{"compound": "CoNiI4", "space_group": "No. 12", "system": "+2% biaxial strain parallel to (100)", "method": "rev-vdW-DF2", "density of states within about 0.2 eV of the Fermi level [states/eV per atom]": 0.775, "spin polarisation near the Fermi level [%]": 43.61, "largest spin moment on one atom [μB]": 1.120, "energy relative to the unstrained cell [meV/atom]": 5.962, "mean in-plane stress, positive in tension [GPa]": 1.731}
{"compound": "PtNi3Ge4", "space_group": "No. 146", "method": "PET-OMat-S (machine-learned potential)", "energy of formation [eV per atom]": -0.2}
{"compound": "CsRbPb2Sn2O7", "space_group": "No. 143", "system": "+1% uniaxial deformation along [1-100]", "method": "PBEsol", "remark": "doubtful: the cells may differ in a second way, such as a distortion that only some of them made, so their differences needn't come from the stated change", "lattice constant c [Å]": 8.617, "density [g/cm³]": 5.701, "mean distance to the nearest neighbour [Å]": 2.153, "shortest distance from Sn to its first shell of neighbours [Å]": 1.952, "longest distance from Sn to its first shell of neighbours [Å]": 1.977, "mean transverse strain [%]": -0.623}
{"compound": "cubic BaTiO3", "method": "GW (G0W0@PBEsol)", "calculated smallest direct gap [eV]": 3.269, "lab value": "band gap = 3.41 eV (thermal gap from high-temperature equilibrium conductivity (above 600 C), conductivity minimum vs PO2)"}